When the Ta-Ir-Zn compound TaIrZn2 [I-4m2, tetragonal] is calculated with mBEEF (remark: doubtful: it includes the strain energy of another functional's geometry), the formation energy is -0.28 eV per atom. When CaZrSiGeO7 [P1, triclinic] is calculated with PBEsol, the formation energy is -2.81 eV per atom.